Formula	Functional	Shortest distance across [Å]	Interface dipole [eV]
film of rock-salt PaAs(100) on cubic barium oxide (100), fit 2	r2SCAN+rVV10	2.05	2.80
film of hexagonal rhenium(0001) on orthorhombic magnesium dititanate (001)	r2SCAN+rVV10	2.03	0.655